Ga<sub>2</sub>Fe<sub>6</sub>B (Fm-3m) was studied in phonons alone in PBEsol, with the spins held in order, at 300 K, where its phonon-limited electrical resistivity at 300 K equals 37.82 μΩ-cm.